{"compound": "uncovered Ru(0001) compared with a SiOCH surrogate, methylated amorphous SiO2 carrying 2.8 Si-bound CH3 and 1.4 OH per nm²", "system": "initial uptake of bis(cyclopentadienyl)ruthenium after the inhibitor butanal (100 Pa; a full layer wherever it stays), 10 Pa precursor partial pressure", "method": "transition-state theory on optB88-vdW//r2SCAN+rVV10 (no better than guessing on published processes)", "remark": "r2SCAN+rVV10 missed its lab check on sticking probabilities; first steps on ideal surfaces, not a film's selectivity; one patch of a glass that a learned potential made; the slab may have a lower form; this approach missed its lab check on selectivity; uptake on Ru(0001) may be too high; uptake on SiOCH may be too low", "log10 of the ratio of the uptake rate on Ru(0001) to that on SiOCH at 150 °C": 3.7, "log10 of the ratio of the uptake rate on Ru(0001) to that on SiOCH at 250 °C": 2.0, "log10 of the ratio of the uptake rate on Ru(0001) to that on SiOCH at 350 °C": 1.2}